Calculated properties

| Formula | Case | Functional | Mn-Si distance [Å] | Shortest Mn-C distance (center to ligand) [Å] | Longest Mn-C distance (center to ligand) [Å] | Smallest C-Mn-C angle [degrees] | Largest C-Mn-C angle [degrees] | Smallest C-Mn-Si angle [degrees] |
|---|---|---|---|---|---|---|---|---|
| gaseous Mn(SiH3)(CO)5 | name: pentacarbonyl(silyl)manganese | ωB97X-D3(BJ) | 2.391 | 1.837 | 1.849 | 89 | 168 | 83 |